Computed values

LDA run on Ta2NbV3 (R-3m) (remark: doubtful: it includes the strain energy of another functional's geometry) finished: energy of mixing from TaV2 and TaNb2 in the Fd-3m structure = 19.11 meV/atom